Simulation summary

We ran optB88-vdW//rev-vdW-DF2 on the reaction Ru(acac)3(g) + 24 H2O(g) → Ru(s) + 15 CO2(g) + 69/2 H2(g) (acac: acetylacetonate) (remark: this method missed its lab check, putting depositions too far uphill) and found that its electronic reaction energy is 11.66 eV, its reaction free energy with each gas at 1 bar (200 °C) is -7.72 eV, its reaction free energy with each gas at 1 bar (300 °C) is -10.45 eV and its reaction free energy with each gas at 1 bar (400 °C) is -13.26 eV.
When the reaction Co(iPr-dad)2(g) + 2 SiH3CH3(g) → CoSi2(s) + 8/3 CH3CCH(g) + 2 CH3CN(g) + 2 C2H4(g) + 2 HCN(g) + 26/3 H2(g) (iPr-dad: 1,4-diisopropyl-1,4-diazabutadiene) is calculated with r²SCAN+rVV10//rev-vdW-DF2 (remark: this method missed its lab check, putting depositions too far uphill), the electronic reaction energy is 14.23 eV, the reaction free energy with each gas at 1 bar (200 °C) is 2.37 eV, the reaction free energy with each gas at 1 bar (300 °C) is 0.31 eV and the reaction free energy with each gas at 1 bar (400 °C) is -1.77 eV.
When the net reaction RhH(PF$_3$)$_4$(g) + 2O$_2$(g) = Rh(s) + 4POF$_3$(g) + (1/2)H$_2$(g) is calculated with optB88-vdW//rev-vdW-DF2 (remark: this method missed its lab check, putting depositions too far uphill), the electronic reaction energy is -9.21 eV, the reaction free energy with each gas at 1 bar (200 °C) is -9.97 eV, the reaction free energy with each gas at 1 bar (300 °C) is -10.12 eV and the reaction free energy with each gas at 1 bar (400 °C) is -10.26 eV.
When the reaction IrCp(CO)2(g) + 23/2 N2O(g) → Ir(s) + 5 CO2(g) + 2 CO(g) + H2(g) + 23/2 N2(g) + 3/2 H2O(g) is calculated with rev-vdW-DF2 (remark: this method missed its lab check, putting depositions too far uphill), the electronic reaction energy is -25.99 eV, the reaction free energy with each gas at 1 bar (200 °C) is -32.62 eV, the reaction free energy with each gas at 1 bar (300 °C) is -33.84 eV and the reaction free energy with each gas at 1 bar (400 °C) is -35.09 eV.
We ran optB88-vdW//rev-vdW-DF2 on the reaction NbH3Cp2(g) + 2 SiCl4(g) + 23/6 H2(g) → NbSi2(s) + CpH(g) + 5/3 CH3CCH(g) + 8 HCl(g) (remark: this method missed its lab check, putting depositions too far uphill) and found that its electronic reaction energy is 8.05 eV, its reaction free energy with each gas at 1 bar (200 °C) is 4.88 eV, its reaction free energy with each gas at 1 bar (300 °C) is 4.20 eV and its reaction free energy with each gas at 1 bar (400 °C) is 3.54 eV.
When the reaction 10 Al(CH3)2Cl(g) + TiF4(g) + 7/2 H2(g) → TiAl(s) + 4 Al(CH3)2F(g) + 5 Al(CH3)Cl2(g) + 7 CH4(g) is calculated with RPBE//rev-vdW-DF2 (remark: this method missed its lab check, putting depositions too far uphill), the electronic reaction energy is -4.57 eV, the reaction free energy with each gas at 1 bar (200 °C) is -4.20 eV, the reaction free energy with each gas at 1 bar (300 °C) is -4.23 eV and the reaction free energy with each gas at 1 bar (400 °C) is -4.25 eV.
We ran RPBE//rev-vdW-DF2 on the reaction Ni(iPr-dad)2(g) + 4 SiH3Cl(g) → NiSi2(s) + iPr-dad(g) + CH3CHCH2(g) + CH2CCH2(g) + 2 SiCl2(g) + 2 HCN(g) + 8 H2(g) (iPr-dad: 1,4-diisopropyl-1,4-diazabutadiene) (remark: this method missed its lab check, putting depositions too far uphill) and found that its electronic reaction energy is 5.99 eV, its reaction free energy with each gas at 1 bar (200 °C) is -2.00 eV, its reaction free energy with each gas at 1 bar (300 °C) is -3.44 eV and its reaction free energy with each gas at 1 bar (400 °C) is -4.88 eV.
We ran rev-vdW-DF2 on the reaction Mo((CH3)3CN)2Cl2(g) + 8 O2(g) → Mo(s) + 8 CO(g) + N2(g) + 2 HCl(g) + 8 H2O(g) (remark: this method missed its lab check, putting depositions too far uphill) and found that its electronic reaction energy is -20.44 eV, its reaction free energy with each gas at 1 bar (200 °C) is -28.40 eV, its reaction free energy with each gas at 1 bar (300 °C) is -29.92 eV and its reaction free energy with each gas at 1 bar (400 °C) is -31.43 eV.